r²SCAN, for the best-conducting or the mean polarisation run on Bi3Pt3Li4 [Imm2, No. 44], wavelength: 633, thickness: 10 (remark: above a zero of ε1 at 2.58 eV that is too damped to count) finished: energy of the lowest-lying plasmon mode for the most conducting or the mean polarization = 13.90 eV
r²SCAN+rVV10 run on LiBr3·2H2O [P1, No. 1] finished: lowest zone-center optical phonon frequency = 31 cm⁻¹, highest zone-centre vibrational frequency including the LO shift = 3763 cm⁻¹